Calculated properties

Compound, Symmetry, Case, Method, Remark, Result
PbCa2I6, P-31m, "sheet, 1 layer", HSE06+D3, -, avg. NN distance r_NN 3.160 angstrom; distance between the outermost atomic planes 3.567 angstrom; a-axis lattice constant 7.896 angstrom
Ba2In2O5, C2/m, "(001) surface, 17.8 Å film", HSE, -, avg. NN distance r_NN 2.168 angstrom; geometric slab thickness excluding atomic radii 17.05 angstrom; minimum atomic pair distance r_min 1.978 angstrom
La2Y3, R-3m, "(11-20) surface, 3.6 Å film", r²SCAN, "doubtful: the cells may differ in a second way, such as a distortion that only some of them made, so their differences needn't come from the stated change", avg. NN distance r_NN 3.476 angstrom; geometric slab thickness excluding atomic radii 2.133 angstrom; minimum atomic pair distance r_min 3.365 angstrom
Sn3NiRu2Sc3, -, "(10-10) film, about 13 Å thick (on the ordered crystal's own axes), with Ti for the outermost Sc", GGA-PBEsol, -, avg. NN distance r_NN 2.625 angstrom; distance between the outermost atomic planes 10.79 angstrom; first-neighbor distance from a substitutional site to the film's host atoms 2.425 angstrom
InAu5Ca4(110) surface, P4/mmm, 5.0 Å film, r²SCAN, -, avg. NN distance r_NN 2.943 angstrom; geometric slab thickness excluding atomic radii 3.271 angstrom; minimum atomic pair distance r_min 2.921 angstrom
Zn2Hg2SeTe3(11-20) surface, P3m1, 6.6 Å film, r²SCAN, -, avg. NN distance r_NN 2.614 angstrom; geometric slab thickness excluding atomic radii 5.059 angstrom; minimum atomic pair distance r_min 2.575 angstrom
U2N2Te, I4/mmm, "(101) surface, 11.0 Å film", GGA-PBEsol, -, avg. NN distance r_NN 2.369 angstrom; geometric slab thickness excluding atomic radii 9.419 angstrom; minimum atomic pair distance r_min 2.088 angstrom
MgNi2In, P63/mmc, "(10-10) surface, 7.4 Å film", r²SCAN, -, avg. NN distance r_NN 2.445 angstrom; geometric slab thickness excluding atomic radii 6.087 angstrom; minimum atomic pair distance r_min 2.324 angstrom
CaZnIn, P-62m, "(10-10) surface, 6.3 Å film", r²SCAN, -, avg. NN distance r_NN 2.880 angstrom; geometric slab thickness excluding atomic radii 5.457 angstrom; minimum atomic pair distance r_min 2.721 angstrom
CrWB(100) surface, Pnma, 8.8 Å film, r²SCAN, -, avg. NN distance r_NN 2.188 angstrom; geometric slab thickness excluding atomic radii 8.211 angstrom; minimum atomic pair distance r_min 2.088 angstrom
CdSe(100) surface, Pmmn, 4.3 Å film, HSE, -, avg. NN distance r_NN 2.589 angstrom; geometric slab thickness excluding atomic radii 2.598 angstrom; minimum atomic pair distance r_min 2.585 angstrom
VCr2, I4/mmm, "(001) surface, 12.9 Å film", GGA-PBEsol, -, avg. NN distance r_NN 2.449 angstrom; geometric slab thickness excluding atomic radii 11.39 angstrom; minimum atomic pair distance r_min 2.440 angstrom